Computed values

MgHg3O2S2 (space group C2) | r²SCANh (remark: doubtful: it includes the strain energy of another functional's geometry) | energy of mixing from Hg2OS and Mg2OS in the I-42d structure -9.091 meV/atom